Task: estimate the r2SCAN+rVV10//rev-vdW-DF2 result for O3 adsorbed on Ru(0001) precovered with 1.9 chd per nm² (1.59 nm² cell, chd: 1,3-cyclohexadiene) (remark: the same calculation in rev-vdW-DF2 missed its lab check on clean surfaces; includes a transfer of charge that depends on the cell, and is probably overstated; an adsorbed state may be short-lived; only a state on top of the layer, and a chemisorbed one may have been missed; it may split as it lands).
Answer: E_ads (negative if bound) -1.38 eV